First-principles data

Task: estimate the r²SCAN result for LiSrCuClF5 (P1, no. 1).
Answer: average nearest-neighbor distance around Cl (CN = 2) 2.394 Å

Task: estimate the rVV10 result for ordered GaBr0.25Cl0.75 (Cm, no. 8).
Answer: average nearest-neighbor distance around Cl (CN = 2) 2.466 Å and average nearest-neighbor distance around Br (CN = 2) 2.599 Å